Compound	Symmetry	Functional	Result
Co1 Nb1 V1	Imma	r2SCAN meta-GGA	Nb 4d PDOS at EF (states/eV/Nb atom) 1.00; V 3d PDOS at EF (states/eV/V atom) 0.94; Co 3d PDOS at EF (states/eV/Co atom) 0.71
Co2 Fe3 Rh2	R-3m	r2SCAN meta-GGA	calculated band gap 0.00 eV
F7 La1 Rh1	P2₁/c	r2SCAN meta-GGA	principal EFG component Vzz at the La site -10.6 ×10²¹ V/m²; asymmetry parameter of the electric field gradient at La 0.59; unsigned quadrupole coupling constant (QCC) of La 52.6 MHz; highest-frequency La NQR line 10.8 MHz; principal EFG component Vzz at the Rh site -24.9 ×10²¹ V/m²; asymmetry parameter of the electric field gradient at Rh 0.02
Ag1 Ca2 Pt4 Sb3	P-4m2	r2SCAN meta-GGA	real relative permittivity (n² − k²) at 633 nm -2.3; Im(ε) at 633 nm 10
Mg11 Y1 Zn1	C2/m	r2SCAN meta-GGA	reflectivity at 450 nm 80 %; reflectivity at 550 nm 78 %; reflectivity at 633 nm 78 %; reflectivity at 650 nm 78 %
Ca1 O6 Pt2	P-31m	r2SCAN meta-GGA	size of the spin moment per platinum atom with spin-orbit interaction included 0.26 μ_B; size of the spin moment per oxygen atom with spin-orbit interaction included 0.15 μ_B; total spin mag. moment incl. SO coupling 1.64 μB per formula unit
Nb1 Y1 Zr2	P4/mmm	r2SCAN meta-GGA	bulk modulus B0 76 GPa
Cs2SBr4	I4/mmm	r2SCAN+rVV10	distance between the nearest sulfur and bromine atoms 2.53 Å; distance between the nearest cesium and bromine atoms 3.64 Å